Simulation summary

crystal	space group	case	theory	remark	result
PbSnTeSe	Cm	-	rev-vdW-DF2	-	hole effective mass (harmonic mean over directions) 0.164 m_e
TiNiIn	P6_3/mmc	-	MACE-MPA-0 (machine-learned potential)	-	ΔH_f -0.24 eV/atom
Sc2SbS	R-3m	-	vdW-DF2	-	density of states within about 0.4 eV of the Fermi energy 0.500 states/eV per atom
Ru6Co4CuNi	P3m1	superlattice period 1 + 1	hybrid DFT (HSE06)	-	density of states within about 0.4 eV of the Fermi energy 0.460 states/eV per atom; spin polarization ratio near the Fermi energy -6.51 %; maximum site-projected spin moment 2.205 Bohr magnetons
Pt2TeSeS2	P3m1	superlattice period 1 + 1	r2SCAN+D3(BJ)	-	ΔH_f -0.42 eV/atom
HfI2Cl	Ama2	-	vdW-DF	-	calculated bandgap energy 0.00 eV
Ba2Ag4Zn2SiGe	Pmn2_1	superlattice period 2 + 2	r2SCAN+SOC	-	density of states within about 0.4 eV of the Fermi energy 0.332 states/eV per atom
Ta2Co	I4/mcm	-	DFT (r2SCAN)	doubtful: two programs disagree under PBEsol	index of refraction at 589 nm 3.555; imaginary part of the refractive index at 589 nm 3.657; imaginary part of the refractive index at 193 nm 2.644
CoPtNi	P-6m2	-	DFT (PBEsol)	-	net spin moment 0.99 Bohr magnetons per atom
Fe3Co3Ni2	P2/c	superlattice period 2 + 2	EAM (force field)	-	volume per atom 11.2 Å3/atom
GaSe	-	two-dimensional (2D) nanosheet, bilayer, 180° twist, Se on top of Se	r2SCAN+D4	-	E_vac − E_CBM 3.74 eV
HgSbAs	R3m	-	PET-OMAD-S (machine-learned potential)	-	volume per atom 26.4 Å3/atom